Computed values

Cl diffusion along the Σ11 (113)[1-10] symmetric tilt grain boundary in bcc Mo
functional: RPBE
remark: the same calculation in r2SCAN missed its lab check
segregation energy referenced to the solute's lowest-energy site in bulk Mo (negative values favor segregation): -2.20 eV